Calculated properties

r2SCAN meta-GGA predicts that Cl→Al substitution (Cl in place of Al) at the Σ3 (111)[1-10] symmetric tilt GB in CsCl-structure IrAl (solute at its minimum-energy site, area per solute 0.62 nm²) has a shortest Cl-Ir distance from the solute of 2.36 Å, a shortest Cl-Al distance from the solute of 2.82 Å, a Bader charge of the Cl solute of -0.45 e and a Voronoi volume of the Cl solute of 18.2 Å³.